Crystal  Symmetry  System  Method  Remark  E_f [eV]
GaAlNAs  P3m1  neutral As vacancy, 36-atom cell, from the pure elements  GGA-PBEsol  -  0.07
Pb2MgSSe2  P-3m1  point defect V_S^{0}, relative to the pure elements, supercell of 24 atoms  r²SCAN  -  2.44
A15 Nb3Ge  -  point defect Nb_Ge^{0}, Ge-rich environment, 32 atoms per supercell  GGA-PBE  -  0.99
cobalt hafnium silicide (Co2HfSi2)  I4/mmm  point defect Co_Hf^{0}, relative to the pure elements, supercell of 25 atoms  SevenNet-l3i5 (machine-learned potential)  -  3.16
Sn2GeSiO8  Cmm2  point defect V_O^{0} (site 1 of 4), relative to the pure elements, supercell of 24 atoms  SevenNet-l3i5 (machine-learned potential)  -  4.01
B2CSe  R3m  point defect V_Se^{0}, relative to the pure elements, supercell of 28 atoms  DFT-LDA  doubtful: it includes the strain energy of another functional's geometry  1.24
tantalum silicide (TaSi2)  P3_212  point defect V_Ta^{0}, Si-rich environment, 27 atoms per supercell  PET-MAD-S 1.6 (machine-learned potential)  -  2.32
Ti2N2ClBr  -  point defect Br_Cl^{0} in a sheet, relative to the pure elements, supercell of 24 atoms  r²SCAN  doubtful: it includes the strain energy of another functional's geometry  0.37
Sn3GeSi2N8  Pm  point defect V_N^{0} (site 4 of 8), relative to the pure elements, supercell of 28 atoms  GGA-PBE  doubtful  1.35
Ti2Hf2CN3  R3m  point defect V_Ti^{0} (next to 3 C and 3 N), relative to the pure elements, supercell of 32 atoms  GGA-PBEsol  -  5.69
ZrPtSi  Pnma  neutral Si vacancy, 24-atom cell, from the pure elements  r2SCAN+rVV10  doubtful: it includes the strain energy of another functional's geometry  3.21
zirconium bromide (ZrBr3)  P6_3/mcm  point defect V_Zr^{0}, Zr-rich environment, 24 atoms per supercell  optB88-vdW  doubtful: it includes the strain energy of another functional's geometry  1.41
HfTiCN  R3m  point defect V_C^{0}, relative to the pure elements, supercell of 28 atoms  LAK  doubtful: it includes the strain energy of another functional's geometry  1.82
zirconium titanium indium carbide (ZrTiInC)  P-6m2  point defect V_In^{0} (next to 6 In and 6 Zr), relative to the pure elements, supercell of 32 atoms  GGA-PBE  doubtful: it includes the strain energy of another functional's geometry  2.31
strontium manganese arsenide (SrMn2As2)  P-3m1  point defect As_Mn^{0}, biaxially strained by -1.6% in the (0001) plane (ordered-cell indices), supercell of 30 atoms, chemical potentials of the pure elements  SevenNet-0 (machine-learned potential)  -  0.37
SnGe3Si8  P3m1  point defect V_Ge^{0} (site 3 of 3), relative to the pure elements, supercell of 36 atoms  MACE-MPA-0 (machine-learned potential)  -  2.69